{"compound": "Ir(111) surface with an adatom", "system": "reaction IrCl2(CO)* → IrCl2(CO)(g) at the added Ir atom (originally bonded to 3 Ir), A = 1.59 nm² per surface cell", "method": "r2SCAN+rVV10", "remark": "not checked against measurements; a state may be metastable", "desorption energy of the etching product [eV]": 4.33}
{"compound": "alpha-aluminium oxide", "space_group": "R-3c", "system": "C–Zn complex (C_Al–Zn_Al), charge 0, C1 symmetry, local vibrational mode: the highest of 3", "method": "PBEsol at r2SCAN's lattice", "remark": "its lab check passed, but had no case like this", "harmonic frequency [cm^-1]": 1462}
{"compound": "low-density amorphous structure of InGaZnO4 at 5.53 grams per cubic centimetre", "system": "Ga atom (bonded to 4 O and 1 H; to 4 O without the defect; 1.96 Å from the defect) at interstitial H (charge -1; as H on metal; nearest metals Zn at 1.6 Å, Ga at 2.0 Å, Zn at 3.0 Å, Zn at 3.1 Å and In at 3.2 Å)", "method": "HSE06 on r2SCAN geometries", "remark": "such values missed their lab check; a learned potential made the glass; usually not the lowest form at this charge", "gallium-71 quadrupolar coupling C_Q [MHz]": -24.2}
{"compound": "SiH3CH3 adsorbed on RhSi(011) (MnP type, b < a < c setting) with Si termination", "method": "rev-vdW-DF2", "adsorption-induced change in zero-point energy [eV]": 0.01, "q_ads (Bader) [e]": 0.06, "work function shift on adsorption at 1 adsorbate per 1.58 nm² [eV]": -0.17, "highest harmonic vibrational frequency of the adsorbate [cm^-1]": 3019}
{"compound": "hydroxyl-covered wurtzite ZnO(0001) (bridging OH coverage 5.6 nm⁻²)", "system": "reaction BuSH → SBu* + H* (by S-H scission; BuSH = butanethiol), A = 1.08 nm², P = 10 Pa", "method": "transition-state theory on r2SCAN+rVV10", "remark": "this method missed its lab check on sticking probabilities; includes a rearrangement of the surface; no saddle was found; other bonds change too; the polar slab has an unscreened field; the product can fall back, so it assumes a further step that takes 1 s", "log10(r_net / s⁻¹) per site at 150 °C, competing reactions neglected": 4.4, "log10(r_net / s⁻¹) per site at 250 °C, competing reactions neglected": 4.2, "log10(r_net / s⁻¹) per site at 350 °C, competing reactions neglected": 1.6, "log10(r_net / s⁻¹) per site at 450 °C, competing reactions neglected": -0.6}
{"compound": "baddeleyite-type hafnium dioxide", "system": "substitutional Sr impurity at the Hf site (Sr_Hf), energetically preferred configuration in each charge state", "method": "DD-r2SCAN", "remark": "not checked against measurements", "lowest of the three principal elastic dipole components, charge -2, Fermi level pinned to the VBM (positive = lattice dilation) [eV]": 13.7, "intermediate principal value of the elastic dipole tensor (positive = expansive) for charge state -2, Fermi level at the VBM [eV]": 18.9, "maximum principal elastic dipole, charge -2, E_F − E_VBM = 0 (positive for expansion) [eV]": 27.7}
{"compound": "Si–O bond cleavage by HCl in the low-k organosilicate cluster model Si(CH3)(OH)2-OSiH3 in aqueous solution", "system": "direct mechanism without adduct formation, not the lowest-energy route found, 3 extra explicit waters, 1 mol L⁻¹ pre-associated etchant", "method": "r2SCAN-D4/SMD//B3LYP-D4", "remark": "this method missed its lab check", "ΔG‡ at 25 °C (maximum rise in G from the reactants or any prior minimum) [kJ/mol]": 93.9}
{"compound": "clean NiSi(010) surface (indexed in Pnma with b as the shortest axis)", "system": "C atom (in C4H10Al; bonded to 3 H and C; one of 2 alike) of reacted AlEt3 (split into C4H10Al (on Ni) and C2H5 (on Si)), surface coverage 0.89 nm⁻²", "method": "PBEsol ΔSCF on r2SCAN+rVV10 geometries", "remark": "not checked against measurements; the thin slab distorts; the surface is metastable, as it has a lower form; other products may be lower", "core-level C 1s binding-energy shift (relative to C bonded to 3 H and C in gaseous AlEt3, after adding the adsorbate-free surface's work function) [eV]": -1.14}
{"compound": "otherwise H-covered Ge(001)-2×1", "system": "reaction GeCl2(g) → GeCl2* (addition to dangling bonds; the Ge atom bridges the two sites) at the two atoms of one dimer (bare Ge and bare Ge), 2.56 nm² cell", "method": "rev-vdW-DF2//r2SCAN+rVV10", "remark": "not checked against measurements", "ΔE_rxn from the separated reactants to the product [eV]": -1.03}
{"compound": "iridium–lead neutral-atom pair in isolation", "system": "interaction energy as a fraction of the bare internuclear repulsion, lowest state identified", "method": "scalar-relativistic r2SCAN", "remark": "not checked against measurements; lacks spin-orbit coupling, which matters here", "Coulomb screening factor for atoms 2 Å apart": 4.84e-06, "Coulomb screening factor for atoms 2.2 Å apart": -6.87e-05, "Coulomb screening factor for atoms 2.4 Å apart": -9.67e-05}
{"compound": "gas-phase dissociative electron attachment e⁻ + NbF4(NHMe) → NbF4 + NHMe⁻", "method": "r2SCAN-D4//ωB97X-D3(BJ)", "remark": "not checked against measurements", "thermochemical threshold E_th(0 K) [eV]": 3.05}
{"compound": "AlN (aluminium nitride)", "system": "Al vacancy (V_Al), charge 0, spin 3/2, about C3v symmetry, nucleus: Al with 4 N at 1.86 to 1.91 Å, 3.13 Å from the atom with the most spin, mean of 3 alike", "method": "PBEsol on HSE06 geometries", "e²qQ/h of ²⁷Al [MHz]": 4.13, "∫(ρ↑ − ρ↓) dV over the atom's Voronoi cell [electrons]": 0.002}
{"compound": "bare W(110)", "system": "reaction HfCp2Me2 → Hf(C5H5)2Me* + Me* (HfCp2Me2 = bis(cyclopentadienyl)dimethylhafnium) at a full inhibitor layer of ethanol (bound by EtOH → C2H5O* + ½ H2; 6.7 per nm²), less one molecule per cell,, 1.48 nm² cell", "method": "rev-vdW-DF2//r2SCAN+rVV10", "remark": "not checked against measurements; an unconfirmed saddle; the reference layer relaxed to a lower form", "energy of the transition state with respect to the separated reactants [eV]": 1.88, "activation barrier relative to the adsorbed state [eV]": 2.44, "E_TS(inhibited) − E_TS(uninhibited), each at its best site [eV]": 3.76}
{"compound": "gaseous SiF2(NEtMe)⁺", "system": "singlet, cation of: (ethylmethylamido)difluorosilicon", "method": "ωB97X-D3(BJ)", "net atomic charge of silicon in the Hirshfeld scheme [e]": 0.88, "Hirshfeld partial charge on each fluorine atom [e]": -0.10, "Hirshfeld charge on the NEtMe ligand [e]": 0.31}
{"compound": "amorphous SiO2 surface bearing 4.1 OH groups per nm²", "system": "reaction O-H* + SiMe2Cl2 → O-SiMe2Cl* + HCl (SiMe2Cl2 = dichlorodimethylsilane), slab cell with a surface area of 1.45 nm²", "method": "r2SCAN+rVV10", "remark": "one patch of a glass that a learned potential made; the reference surface relaxed to a lower form; the slab has a lower form", "length of the new Si-O bond in the product [Å]": 1.64}
{"compound": "polar o-ZrO2 co-doped on the cation sublattice with Y (6.25%) and Nb (6.25%)", "system": "ε = -2% (biaxial), (001) film, Zr28Y2Nb2O64 SQS supercell, uniform P reversal, oxygen moving across the cation planes via a Pbcm structure", "method": "r2SCAN+rVV10", "transition-state cell volume normalised by the number of cation sites [Å^3]": 32.82, "theoretical electronic band gap (at the transition state) [eV]": 3.68}
{"compound": "reaction Ni(Cp)* → Ni* + (Cp)* on Al/Ni-terminated NiAl(110) precovered with 12.8 Al per nm²", "system": "lateral cell area: 0.94 nm²", "method": "harmonic transition-state theory on RPBE//rev-vdW-DF2", "remark": "the barrier may be too high, as the path starts above the reactants' lowest state; the saddle is mainly another motion than the bond's breaking", "decadic logarithm of the forward rate coefficient in s⁻¹ at 200 °C": 2.7, "decadic logarithm of the forward rate coefficient in s⁻¹ at 300 °C": 4.6, "decadic logarithm of the forward rate coefficient in s⁻¹ at 400 °C": 5.9}
{"compound": "amorphous In-Ga oxide (In:Ga = 3:1)", "system": "In atom (bonded to 6 O; to 5 O without the defect; 3.34 Å from the defect) at interstitial H (charge -1; as H on metal; nearest metals Ga at 1.5 Å, In at 2.3 Å, In at 2.5 Å, In at 3.3 Å and Ga at 3.4 Å)", "method": "LAK on r2SCAN geometries", "remark": "such values missed their lab check, which had only other elements; a learned potential made the glass; usually not the lowest form at this charge; includes a lasting rearrangement of the glass", "¹¹⁵In NMR quadrupolar coupling parameter C_Q [MHz]": -226}
{"compound": "elementary step CH3N(CH3)CH2CHN(CH3)CH3* + * → CH3N(CH3)CH2CHN(CH2)CH3* + H* on NiSi2(111) with Si termination", "method": "r2SCAN+rVV10//rev-vdW-DF2", "remark": "not checked against measurements", "reaction energy E_rxn, non-interacting separate adsorbates [eV]": 0.16}
{"compound": "amorphous indium gallium zinc oxide with an atomic ratio of In:Ga:Zn = 1:3:2", "system": "O atom (bonded to 2 Ga and 1 Zn; 3.16 Å from the defect) at an O vacancy holding one H (charge -1; as H on metal; the missing O was bonded to 1 In, 1 Ga and 2 Zn; nearest metals Zn at 1.4 Å, Ga at 1.6 Å, Zn at 2.3 Å, In at 2.4 Å and Ga at 3.4 Å)", "method": "r2SCAN", "remark": "such values missed their lab check; a learned potential made the glass; it may ionize in a larger cell; metals trap two of the electrons, and in HSE06 such forms are almost never as stable as charge +1", "C_Q(¹⁷O) [MHz]": 4.47, "asymmetry parameter η of the electric field gradient tensor": 0.60}
{"compound": "amorphous indium gallium zinc oxide with an atomic ratio of In:Ga:Zn = 1:1:2", "system": "O atom (neighbours Zn at 1.97 Å (which has 4 O), Zn at 2.06 Å (4 O), In at 2.16 Å (6 O), In at 2.26 Å (6 O); 3.02 Å from the defect) at an O vacancy (charge +1; the missing O was bonded to 2 In and 2 Zn; nearest metals Zn at 1.7 Å, In at 2.3 Å, In at 2.8 Å, Zn at 3.1 Å and Ga at 3.1 Å)", "method": "r2SCAN", "remark": "a learned potential made the glass; it may ionize in a larger cell; this form is never the stable one in HSE06", "local s spin magnetization inside the PAW sphere [electrons]": 0.008, "p-electron spin moment of the atom within its PAW sphere [electrons]": 0.042}
{"compound": "β-trisilicon tetranitride", "system": "substitutional Li impurity at the Si site (Li_Si), 1×10²⁰ cm⁻³ of defects in the -3 charge state, neglecting phonon-carrier scattering", "method": "r2SCAN + T-matrix and Boltzmann transport", "remark": "this method missed its lab check on dopants that give free carriers; the defect's scattering is probably a little low; this method makes the pure crystal's conductivity far too high", "⟨τ_ph-def⁻¹⟩ at 2 THz [ns⁻¹]": 0.80, "⟨τ_ph-def⁻¹⟩ at 3 THz [ns⁻¹]": 9.1, "⟨τ_ph-def⁻¹⟩ at 4 THz [ns⁻¹]": 12, "⟨τ_ph-def⁻¹⟩ at 6 THz [ns⁻¹]": 120, "⟨τ_ph-def⁻¹⟩ at 8 THz [ns⁻¹]": 170, "⟨τ_ph-def⁻¹⟩ at 12 THz [ns⁻¹]": 130}
{"compound": "a-In-Ga-O (cation ratio In:Ga = 1:5)", "system": "O vacancy holding one H (charge 0; as H on metal; the missing O was bonded to 1 In and 2 Ga; nearest metals In at 1.9 Å, Ga at 2.0 Å, Ga at 2.3 Å, Ga at 3.2 Å and Ga at 3.6 Å)", "method": "HSE06", "remark": "not checked against measurements; a learned potential made the glass", "relative energy E_rel (zero at the mean of the two neighboring charge states, positive for a never-stable form) [eV]": 1.24}
{"compound": "SiHCl3(ads) → SiCl3(ads) + H(ads) on the Mo(111) surface", "method": "optB88-vdW//rev-vdW-DF2", "remark": "the same calculation in rev-vdW-DF2 missed its lab check; it probably has a faster way to split; the saddle is mainly another motion than the bond's breaking; further bonds break past the saddle", "energy barrier for the surface reaction from the adsorbed initial state [eV]": 0.02, "transition-state energy referenced to the vapor-phase reactant [eV]": -0.75}